First-principles data

Within HSE (33% exact exchange) defect energies in mass action, 10^18.5 cm⁻³ Zn-doped GaSb from growth at 700 °C and anion share 0.85 (remark: in holes, at the solubility limit) is found to have a log10 doping limit (cm⁻³) of 20.52.
Al4AsSb3 on GaIn3As4 at −1% strain, cation first was studied in our DFT code (LDA) (remark: positive if it keeps its carrier in the second material), where its valence-band discontinuity ΔEV equals -0.140 eV and its CB offset equals 1.11 eV.
CsLiO (space group R-3m) was studied in HSE06+D3, where its total magnetic moment per atom equals 0.00 μB/atom.
Al2 S4 Sr1 (space group P2₁/c, no. 14) was studied in r2SCAN+U ΔSCF, scaled to measurement, where its estimated position of the lowest-energy 4f–5d absorption of divalent europium equals 2.75 eV.
Within GGA-PBE, B19 VPt is found to have a ρ of 14.17 g/cm3, an energy relative to the most stable decomposition products of -56 meV/atom, an E_coh of 6.02 eV atom⁻¹ and a total density of states (TDOS) at EF of 0.60 per eV per atom.
Within VASP (PBEsol), 10^15.8 cm⁻³ As-doped ZnTe from growth at 700 °C and anion share 0.3 is found to have a log₁₀(p/cm⁻³) of 17.65, a common logarithm of the solubility per cubic centimeter of 20.08 and a dopant supersaturation of -1.27 eV.
Within rev-vdW-DF2, SnBr2F2 (space group P4/mmm) is found to have a ΔEf of -1.53 eV atom⁻¹.
Within PET-MAD (on structures that it relaxed, not DFT), the (110) Co2 Ge1 Mn1 surface (space group Fm3̄m, no. 225) is found to have a dissociative adsorption barrier of gas-phase CH₄ (MLIP, on MLIP-relaxed structures) of 0.16 eV and a dissociation barrier of adsorbed CH₄ (MLIP, on MLIP-relaxed structures) of 0.40 eV.
Within r2SCAN+rVV10, PdH (space group Fm-3m) is found to have a ΔEf of -0.08 eV atom⁻¹.
Ni3 Sb3 Sc2 Tb1 (space group I4̄m2, no. 119) was studied in r²SCAN, where its ρ equals 7.46 g/cm3 and its energy relative to the most stable decomposition products equals 15 meV/atom.
F6 Sn1 Sr2 (space group P4/nmm, no. 129) was studied in PET-MAD corrected by r2SCAN+rVV10, by classical dynamics (remark: the mean slope of a curved Arrhenius plot), where its Ea for F diffusion (perfect lattice, DFT-corrected MLIP-MD) equals 0.32 eV.
Within r²SCAN, Au2 Cs1 Sn2 (space group P3̄m1, no. 164) is found to have a total magnetic moment per atom of 0.00 μB/atom.
Within r2SCAN+rVV10, the (211) Lu1 Rh1 surface (space group Pm3̄m, no. 221) is found to have an E_vac − EF of 3.37 eV.
Mg-doped CuAlS₂ (10^19 cm⁻³) grown at 400 °C with an anion share of 1 and a Cu share of 0.1 was studied in VASP (PBEsol), where its log₁₀(p/cm⁻³) equals 19.35, its log10 of the compensating charge concentration in cm⁻³ equals 16.3 and its dopant supersaturation equals 0.0662 eV.
Within GW (G0W0@r2SCAN), PtSi39 (space group I-4) (start: r²SCAN) is found to have a calculated Eg of 0.51 eV.
Within GGA-PBEsol, ⅔ NC + ⅓ P on the C face of 3C-SiC(111) at +3% strain (remark: counted from the hydrogen-terminated face) is found to have a change in surface stress (Δf) of -5.20 N/m.